Relaxed structures from a DFT study of these cases:
- a Si vacancy with added 4 H near the interface of Si3N4 on Si(001)
- a Si vacancy near the interface of Si3N4 on Si(001)

They can include metastable forms and reference structures, such as a clean host or a free molecule. Learned potentials proposed many of the starting structures, and made any amorphous part.

A periodic cell (H22N72Si162), relaxed in HSE06:
256
Lattice="11.5491 0 0 0 11.5491 0 0.5542 0.4135 28.1478" pbc="T T T"
N 6.87 3.527 0.037
Si 6.559 8.94 0.036
N 11.416 5.006 0.104
N 6.556 10.627 0.128
H 0.097 5.98 0.247
N 4.044 3.939 0.464
N 4.159 0.22 0.579
Si 9.712 0.451 0.794
Si 9.932 4.552 0.983
Si 9.717 8.465 0.966
Si 2.492 3.461 1.139
Si 5.643 3.801 1.21
Si 2.552 11.52 1.241
Si 2.822 7.733 1.339
Si 5.646 11.411 1.413
Si 5.212 7.838 1.556
Si 9.968 2.37 2.209
Si 2.132 5.667 2.331
Si 9.778 6.395 2.366
Si 5.887 5.811 2.5
Si 9.633 10.21 2.473
Si 5.991 1.922 2.571
Si 2.173 9.647 2.583
Si 2.273 1.814 2.702
Si 5.717 9.684 2.933
Si 8.036 2.182 3.711
Si 0.196 6.072 3.682
Si 0.205 2.172 3.775
Si 7.875 6.066 3.753
Si 0.104 9.903 3.755
Si 3.969 5.787 3.875
Si 7.828 9.868 3.945
Si 4.15 1.95 4.052
Si 3.844 9.755 4.224
Si 0.186 4.136 5.094
Si 7.931 4.104 5.101
Si 0.178 7.943 5.116
Si 0.169 0.252 5.172
Si 7.894 0.297 5.206
Si 7.853 7.901 5.219
Si 4.049 3.95 5.293
Si 3.953 7.714 5.305
Si 4.007 0.147 5.49
Si 6.024 4.064 6.546
Si 9.831 4.102 6.497
Si 9.816 7.878 6.511
Si 9.813 0.223 6.569
Si 2.063 4.064 6.55
Si 2.024 7.872 6.595
Si 5.934 7.863 6.58
Si 2.01 0.235 6.672
Si 6.019 0.218 6.669
Si 9.815 2.197 7.885
Si 2.054 5.965 7.949
Si 5.971 5.964 7.947
Si 9.817 5.993 7.92
Si 2.067 9.798 7.946
Si 5.978 9.785 7.946
Si 9.811 9.798 7.876
Si 2.036 2.188 7.968
Si 5.982 2.182 7.961
Si 4.01 2.195 9.268
Si 7.92 2.201 9.288
Si 11.68 2.202 9.323
Si 4.011 6.002 9.272
Si 7.893 6.001 9.296
Si 11.712 5.984 9.328
Si 4.021 9.818 9.27
Si 7.917 9.774 9.272
Si 11.692 9.78 9.289
Si 7.929 0.209 10.527
Si 4.018 0.226 10.561
Si 11.682 0.203 10.553
Si 4.001 4.11 10.657
Si 7.891 4.118 10.692
Si 11.713 4.11 10.727
Si 4.018 7.905 10.673
Si 7.893 7.893 10.703
Si 11.714 7.892 10.717
Si 5.998 0.254 11.824
Si 2.058 0.24 11.864
Si 9.799 11.693 11.938
Si 5.921 4.163 12.009
Si 5.941 7.953 12.049
Si 9.798 4.09 12.086
Si 2.115 4.157 12.072
Si 9.797 7.804 12.1
Si 2.107 7.954 12.079
Si 2.002 2.127 13.232
Si 6.025 2.149 13.18
Si 9.801 2.068 13.26
Si 9.793 9.782 13.331
Si 2.086 9.976 13.335
Si 5.968 9.987 13.281
Si 5.938 6.046 13.466
Si 2.1 6.062 13.521
Si 9.807 5.922 13.597
H 4.895 2.052 14.132
H 3.13 2.023 14.185
Si 7.881 2.007 14.533
Si 11.69 2.019 14.594
Si 4.046 10.442 14.585
Si 7.865 9.761 14.665
Si 11.702 9.793 14.692
Si 4.041 6.461 14.832
Si 7.803 5.846 14.916
Si 11.778 5.923 14.991
H 3.977 3.618 15.579
Si 4.124 8.59 15.926
Si 7.839 11.711 15.948
H 4.067 5.579 16.026
Si 11.637 11.711 16.018
Si 7.846 3.716 16.09
Si 11.761 3.766 16.121
Si 7.776 7.874 16.119
Si 11.836 7.984 16.224
Si 4.017 0.501 16.4
Si 3.999 2.845 16.841
H 9.615 9.8 17.147
Si 9.69 0.665 17.304
Si 9.803 3.145 17.289
Si 9.74 8.306 17.3
Si 2.34 8.665 17.397
Si 5.92 8.512 17.453
Si 6.074 11.611 17.508
Si 1.937 11.708 17.478
Si 6.239 3.023 17.732
Si 1.773 3.115 17.825
N 6.167 10.043 18.259
N 2.045 10.174 18.307
N 2.759 7.383 18.506
N 6.468 1.413 18.572
N 1.462 1.5 18.567
H 6.295 6.515 18.604
N 5.617 7.271 18.627
N 9.804 3.952 18.895
H 11.591 7.128 18.862
H 6.925 9.988 18.949
N 6.667 4.237 18.96
N 1.346 4.402 18.971
N 4.025 5.029 19.423
Si 4.164 6.763 19.365
Si 9.887 11.117 19.442
Si 1.358 7.276 19.516
N 11.092 9.854 19.484
Si 9.793 8.675 19.62
Si 8.238 4.016 19.714
Si 11.328 4.178 19.787
Si 1.204 10.087 19.837
Si 0.685 1.273 20.142
N 8.701 10.019 20.116
Si 5.371 4.226 20.184
Si 6.476 1.625 20.301
Si 2.489 4.827 20.255
N 10.582 0.781 20.371
H 9.972 1.557 20.604
N 1.614 8.656 20.55
N 5.121 2.628 20.705
N 7.842 2.6 20.698
N 0.454 2.852 20.701
N 1.76 6.269 20.787
H 4.008 10.206 20.904
N 1.547 11.461 20.872
N 9.294 7.729 21.001
N 8.4 5.03 21.11
N 4.16 7.123 21.15
H 6.102 8.589 21.128
N 10.959 5.034 21.281
Si 2.579 7.661 21.519
N 6.016 0.517 21.569
N 5.786 5.044 21.65
H 6.532 5.722 21.572
Si 8.341 9.176 21.615
Si 9.608 6.126 21.7
N 3.103 4.323 21.808
N 6.618 9.175 21.78
N 3.995 10.37 21.91
Si 8.301 3.591 22.048
Si 11.246 3.47 22.081
Si 4.883 1.746 22.177
Si 4.296 5.656 22.192
Si 5.704 10.531 22.333
Si 2.649 11.432 22.254
N 3.168 1.534 22.375
N 9.783 2.784 22.439
H 11.601 8.708 22.469
Si 2.508 3.07 22.845
H 11.022 11.557 22.817
N 11.312 7.93 23.048
N 2.42 8.042 23.107
N 0.828 3.022 23.239
N 8.979 9.521 23.234
N 9.293 6.398 23.432
N 5.441 2.001 23.829
N 7.987 3.796 23.754
Si 9.826 8.066 23.832
N 2.1 10.808 23.825
N 10.895 11.513 23.827
N 8.226 0.927 23.882
Si 9.102 2.4 23.948
N 4.235 5.914 23.899
Si 1.112 7.396 23.932
N 6.059 10.789 24.034
N 1.375 5.756 24.092
Si 9.235 11.062 24.19
H 4.435 7.899 24.264
Si 2.667 9.215 24.314
N 3.092 3.498 24.378
Si 6.589 0.852 24.457
H 0.623 5.24 24.538
Si 8.402 5.315 24.504
Si 2.845 5.173 24.739
N 4.298 8.803 24.705
Si 0.805 11.521 24.783
Si 11.987 2.723 24.859
N 7.051 6.283 24.904
Si 5.502 5.62 25.016
N 10.282 2.496 25.108
Si 4.474 2.77 25.077
N 1.401 8.408 25.319
Si 5.556 9.743 25.313
N 1.301 1.465 25.544
N 10.101 8.386 25.555
N 5.237 4.123 25.791
N 11.955 4.07 25.91
N 8.81 10.818 25.864
N 9.133 4.887 26.032
N 6.577 0.987 26.198
N 11.901 10.694 26.153
N 3.932 1.706 26.321
Si 10.318 3.718 26.274
N 6.982 8.822 26.296
Si 11.666 9.021 26.259
Si 8.822 9.208 26.359
N 2.82 5.321 26.48
Si 6.768 7.056 26.454
N 5.191 6.502 26.56
N 4.755 10.551 26.55
Si 2.316 1.7 26.947
Si 5.043 0.61 27.01
H 4.027 10.023 27.009
Si 8.004 11.922 27.038
Si 4.443 5.047 27.065
Si 1.429 4.559 27.161
H 10.272 3.253 27.662
Si 8.59 5.081 27.694
N 7.783 6.574 27.708
Si 12.001 11.062 27.827
N 9.034 1.318 27.901
N 2.075 3.17 27.939
N 11.603 9.238 28.026
N 2.037 11.874 28.006
H 7.761 2.974 28.13
H 8.375 7.31 28.081
H 2.999 8.34 28.058
N 8.841 8.986 28.066
